Calculated properties

According to PET-OMAD-S (machine-learned potential), the cesium tin lead iodide Cs$_2$SnPbI$_6$ (P4/m) has a volume per atom of 45.9 Å3/atom.

According to r2SCAN, Lu$_2$Ge$_2$O$_5$ (P$\bar{3}$m1) (pressure: 3 GPa) has a volume per atom of 13.6 Å3/atom.

At the SevenNet-0 (machine-learned potential) level, GeBiSbSe$_4$ (I$\bar{4}$m2) shows a volume per atom of 28.0 Å3/atom.

According to PBE+D3(BJ), ZrPbTe4 (Cmc21) has a volume per atom of 31.0 Å3/atom.

At the PBEsol level, ZrNbN2 (P-6) shows a volume per atom of 11.9 Å3/atom.

At the PBEsol level, In$_2$Al$_3$P$_3$Sb$_2$ (Cm) shows a volume per atom of 25.7 Å3/atom.

According to LDA, the magnesium tin lead bromide MgSnPbBr$_6$ (P312) has a volume per atom of 30.3 Å3/atom.

At the PW91 level, the zirconium vanadium carbide ZrVC$_2$ (P4/mmm) shows a volume per atom of 11.1 Å3/atom.